Calculated properties

| Compound | Space group | Case | Theory | Remark | Result |
|---|---|---|---|---|---|
| orthorhombic Hf2Ga2Al | #43 | - | PET-OMAD-S (machine-learned potential) | - | bulk modulus B 112 GPa |
| TiBiSe2 | P-6m2 | - | DFT-PBEsol | doubtful | spin polarization near E_F 0.48 % |
| monoclinic LaAl3O6 | #15 | substitutional Sr on the La site, substituted fraction x = 1/4 | AM05 | - | cell spin magnetic moment 0.998 Bohr magnetons; maximum atom-resolved spin moment 0.328 Bohr magnetons |
| tetragonal Ti3Al | #139 | (100) face, 7.9 Å thick | DFT-HSE06 | - | vacuum work function 3.90 eV |
| rhombohedral Ba8Pd3P | #166 | neutral vacancy on the Pd sublattice, 24 atoms/cell | DFT-PBEsol | - | DOS near E_F (about ±0.4 eV) 0.899 states/eV per atom |
| Mn2SSe2 | R-3m | - | r2SCAN+rVV10 | - | volume per atom 19.7 Å^3/atom |
| tetragonal IrNi3CuAl5 | #99 | - | DFT-PBEsol | without LO-TO splitting | top zone-centre optical mode 406 1/cm |
| tetragonal CsO2 | - | (001) face, 10.7 Å thick | rev-vdW-DF2 | - | DOS near E_F (about ±0.2 eV) 2.425 states/eV per atom |
| YSc3Al3N7 | Cm | neutral Al vacancy (site 3 of 3), 42-atom cell | DFT-r2SCAN | doubtful: the moment doesn't fit the electron count, so bands are partly filled on this k-mesh | calculated largest eigenvalue gap in the neighborhood of the Fermi level 0.506 eV; calculated energy gap between occupied and unoccupied states 0.000 eV |
| 1T-NbS2 | P-3m1 | Sb substituting for S, 1 in 18 | SCAN+rVV10 | - | DOS near E_F (about ±0.4 eV) 0.467 states/eV per atom |
| ScSeS | P-1 | (110) surface, 11.5 Å film | DFT-r2SCAN | - | IP 6.19 eV |
| monoclinic Ti5Co6Cu | #12 | neutral vacancy on the Ti sublattice (site 1 of 3), 24-atom supercell, referenced to the pure elements | DFT-r2SCAN | - | formation energy 2.58 eV |